r2SCAN meta-GGA run on (001) Nb₄CrN₅ surface [I4/m], film thickness 6.5 Å finished: N(E) within ~0.2 eV of EF = 0.385 states/eV per atom, spin polarization near EF = 41.07 %, maximum local spin moment = 3.005 μ_B
r2SCAN+SOC run on (111) RhSn₂ surface [Fm3̄m], film thickness 10.9 Å finished: N(E) within ~0.2 eV of EF = 0.577 states/eV per atom
r2SCAN meta-GGA run on CoPt2Cu4 [Immm] finished: N(E) within ~0.2 eV of EF = 0.401 states/eV per atom, spin polarization near EF = -14.21 %, maximum local spin moment = 2.093 μ_B
LDA (VWN) run on (110) B2 RhZn surface, film thickness 18.9 Å (remark: doubtful: the k-mesh, or the interpolation on it, may be too coarse) finished: N(E) within ~0.2 eV of EF = 0.847 states/eV per atom
HSE06 hybrid DFT run on Pd4Au3 [Immm], (010) surface, 9.9 Å film finished: N(E) within ~0.2 eV of EF = 0.481 states/eV per atom
r2SCAN meta-GGA run on (010) NiCu₅Al₄ surface [Cm], film thickness 8.1 Å finished: N(E) within ~0.2 eV of EF = 0.381 states/eV per atom
DFT-LDA run on TaCuZn2 [P4mm] finished: N(E) within ~0.2 eV of EF = 0.408 states/eV per atom, average electron speed at the Fermi level = 6.360 10⁵ m/s
DFT (PBEsol) run on (010) GaAlAsSb surface [Cm], film thickness 5.3 Å finished: N(E) within ~0.2 eV of EF = 0.337 states/eV per atom
HSE06 hybrid DFT run on (101) BaAl₂Ge₂ surface [I4/mmm], film thickness 16.1 Å finished: N(E) within ~0.2 eV of EF = 0.195 states/eV per atom
HSE06 hybrid DFT run on In₂Se, (001)-oriented film, about 9 Å thick, with thallium in place of the outermost indium finished: N(E) within ~0.2 eV of EF = 0.177 states/eV per atom
DFT (PBEsol) run on IrCu, (100)-oriented film, roughly 11 Å in thickness, a {111} face of the cubic parent, outermost copper substituted with silver finished: N(E) within ~0.2 eV of EF = 1.222 states/eV per atom
HSE06 hybrid DFT run on ZrTiZnGa [I-4m2], (100) surface, 6.2 Å film finished: N(E) within ~0.2 eV of EF = 0.587 states/eV per atom
r2SCAN meta-GGA run on (001) Au₈CuIn₂ surface [Immm], film thickness 17.7 Å finished: N(E) within ~0.2 eV of EF = 0.322 states/eV per atom
HSE06 hybrid DFT run on Hf2Co3Ge, (10-10) film, about 9 Å thick (on the ordered crystal's own axes) finished: N(E) within ~0.2 eV of EF = 0.577 states/eV per atom
DFT (PBEsol) run on (110) CoNiCu surface [P4mm], film thickness 5.2 Å finished: N(E) within ~0.2 eV of EF = 1.389 states/eV per atom, spin polarization near EF = -78.49 %, maximum local spin moment = 1.904 μ_B
DFT-LDA run on (111) Y₆Al₂C surface [Fm3̄m], film thickness 22.1 Å finished: N(E) within ~0.2 eV of EF = 0.699 states/eV per atom
HSE06 hybrid DFT run on (100) TiRh₅ surface [Cmmm], film thickness 7.6 Å finished: N(E) within ~0.2 eV of EF = 0.858 states/eV per atom
r2SCAN meta-GGA run on SrPt4Ga2 [P42/mnm], (001) surface, 6.0 Å film finished: N(E) within ~0.2 eV of EF = 0.511 states/eV per atom
HSEsol run on (100) CaIrCoSi₂ surface [I4̄m2], film thickness 4.0 Å finished: N(E) within ~0.2 eV of EF = 0.344 states/eV per atom, spin polarization near EF = 11.09 %, maximum local spin moment = 1.783 μ_B
r2SCAN meta-GGA run on (0001) PuCl₃ surface [P6₃/m], film thickness 6.2 Å (remark: doubtful: the cell isn't fully relaxed) finished: N(E) within ~0.2 eV of EF = 1.156 states/eV per atom, spin polarization near EF = 100 %, maximum local spin moment = 4.924 μ_B
SCAN+rVV10 run on ZrTe3 [P21/m] finished: N(E) within ~0.2 eV of EF = 0.261 states/eV per atom
TM run on (100) BaPtGa surface [P4/nmm], film thickness 11.6 Å finished: N(E) within ~0.2 eV of EF = 0.739 states/eV per atom
SG4 run on PdCu₃, (100)-oriented film, about 7 Å thick, with lithium in place of the outermost copper finished: N(E) within ~0.2 eV of EF = 0.403 states/eV per atom
DFT (PBEsol) run on (110) YAu₃Ga₂ surface [C2/m], film thickness 8.5 Å finished: N(E) within ~0.2 eV of EF = 0.464 states/eV per atom